[r2SCAN] BeTe4Zn3 (space group P-4m2), biaxially strained by +2.4% in the (100) plane: ΔE vs. the undeformed cell = 10.08 meV/atom, mean in-plane stress σ∥ (positive = tensile) = 2.426 GPa